Task: estimate the r2SCAN+U result for Ra₂La₂Cu₂Ti₂O₁₁ in P4/mmm.
Answer: magnetic moment 0.0 μ_B/atom

Task: estimate the r2SCAN result for Sc2AsS in P63/mmc.
Answer: Sc–As nearest-neighbor distance 2.66 Å and Sc–S nearest-neighbor distance 2.72 Å